Simulation summary

- Bi4Zr3O12 in #37: HSE06 formation energy -2.25 eV atom⁻¹
- NiRuS4 in #14: r2SCAN formation energy -0.56 eV atom⁻¹